DFT results

RbPdAlF6 (Pnma)
functional: r2SCAN shifted to the HSE06 gap
refractive index along the a axis at 589 nm: 1.54
real part of the refractive index for E ∥ b at 589 nm: 1.50
n_c(589 nm): 1.50

BiTeCl (P3m1)
functional: r2SCAN+rVV10 shifted to the HSE06 gap
refractive index perpendicular to the c axis at 589 nm: 3.73
n_c(589 nm): 3.15

Cs2OsCl4F2 (I4/mmm)
functional: r2SCAN+rVV10 shifted to the HSE06 gap
refractive index perpendicular to the c axis at 589 nm: 1.80
n_c(589 nm): 1.70

C11H11NO3S2 (P-1)
functional: r2SCAN+rVV10 shifted to the HSE06 gap
refractive index at 40° from [001] at a wavelength of 589 nm: 1.66
refractive index at 589 nm in a direction 35° from the a axis: 2.05
RI at 589 nm (vibration direction 55° from b): 2.53

Fe6O5F7 (C2)
functional: r2SCAN+U shifted to the HSE06 gap
real part of the refractive index for E ∥ b at 589 nm: 1.93
n_c(589 nm): 2.08
refractive index along the a axis at 589 nm: 2.22

C18H14N4O2S (P-1)
functional: r2SCAN+rVV10 shifted to the HSE06 gap
RI at 589 nm (vibration direction 40° from b): 1.73
refractive index at 589 nm in a direction 43° from the a axis: 2.10
refractive index at 50° from [001] at a wavelength of 589 nm: 2.31

NaCdAlF6 (Pnma)
functional: r2SCAN shifted to the HSE06 gap
refractive index along the a axis at 589 nm: 1.43
real part of the refractive index for E ∥ b at 589 nm: 1.43
n_c(589 nm): 1.42

K3Y2ScO6 (C2/m)
functional: r2SCAN shifted to the HSE06 gap
index of refraction at 589 nm for light polarized perpendicular to the ab-plane: 1.79
refractive index along the a axis at 589 nm: 1.87
real part of the refractive index for E ∥ b at 589 nm: 1.87

C14H12N2O4S (P2_1)
functional: r2SCAN+rVV10 shifted to the HSE06 gap
refractive index at 589 nm in a direction 6° from the a axis: 1.58
real part of the refractive index for E ∥ b at 589 nm: 1.93
refractive index at 589 nm nearly normal to the ab plane: 1.99

C16H22N4NiO10S2 (P-1)
functional: r2SCAN+rVV10 shifted to the HSE06 gap
RI at 589 nm (vibration direction 53° from b): 1.64
refractive index at 32° from [001] at a wavelength of 589 nm: 1.79
refractive index at 589 nm in a direction 29° from the a axis: 1.83

Ag2Sb2S5 (P-1)
functional: r2SCAN shifted to the HSE06 gap
refractive index at 589 nm in a direction 40° from the a axis: 3.17
refractive index at 45° from [001] at a wavelength of 589 nm: 3.56
RI at 589 nm (vibration direction 54° from b): 5.50

Na3Tl2NiO6 (C2/m)
functional: r2SCAN+U shifted to the HSE06 gap
refractive index at 589 nm nearly normal to the ab plane: 2.16
RI at 589 nm (vibration direction 4° from b): 2.37
refractive index at 589 nm in a direction 11° from the a axis: 2.63

EuLuF5 (C2/c)
functional: r2SCAN shifted to the HSE06 gap
refractive index along the a axis at 589 nm: 1.61
index of refraction at 589 nm for light polarized perpendicular to the ab-plane: 1.62
real part of the refractive index for E ∥ b at 589 nm: 1.62

CaCoF6 (R-3)
functional: r2SCAN+U shifted to the HSE06 gap
refractive index perpendicular to the c axis at 589 nm: 1.68
n_c(589 nm): 1.69

KCO2N6 (P-1)
functional: r2SCAN shifted to the HSE06 gap
RI at 589 nm (vibration direction 46° from b): 1.60
refractive index at 589 nm in a direction 22° from the a axis: 1.78
refractive index at 10° from [001] at a wavelength of 589 nm: 1.95

KNa2CuBr4 (Cmcm)
functional: r2SCAN+rVV10 shifted to the HSE06 gap
refractive index along the a axis at 589 nm: 1.78
real part of the refractive index for E ∥ b at 589 nm: 1.76
n_c(589 nm): 1.75